InKH2O2 (C2) | GGA-PBEsol | mean distance from the K site to its 2 nearest neighbours: 2.690 Å